DFT results

Cd$_{2}$SeS [P$\bar{4}$m2]; Stillinger-Weber (force field); cell volume per atom 26.2 Å³/atom
(11$\bar{2}$0)-oriented Zn$_{4}$CdSe$_{5}$ surface [R3m], 6.1 Å thick; DFT (PBE) (remark: doubtful: it includes the strain energy of another functional's geometry); surface energy per unit area 0.30 J m⁻²
SnSiGe2 [R3m]; PBE+D3; density of states within about 0.2 eV of the Fermi energy 0.046 states/eV per atom
Pt$_{5}$Pd$_{3}$Ge$_{4}$Si$_{4}$ [Cm]; r2SCAN meta-GGA (remark: doubtful: it includes the strain energy of another functional's geometry); E$_{form}$ -0.55 eV atom⁻¹
LuNi$_{2}$B$_{2}$C (lutetium nickel borocarbide) [I4/mmm]; DFT (PBEsol); density of states within about 0.2 eV of the Fermi energy 0.476 states/eV per atom
(11$\bar{2}$0)-oriented Pb$_{2}$SSe surface [R$\bar{3}$m], 8.6 Å thick; optB88-vdW; E$_{vac}$ − E$_{CBM}$ 3.53 eV
low quartz (silicon dioxide), (0001) face, 12.7 Å thick; DFT (PBEsol); computed band gap 3.77 eV [experiment: bulk SiO2 (hexagonal, P3121): band gap = 8.9 eV (direct)]
ScBi3O4S2 [Amm2]; MACE-MPA-0 (machine-learned potential); cell volume per atom 17.2 Å³/atom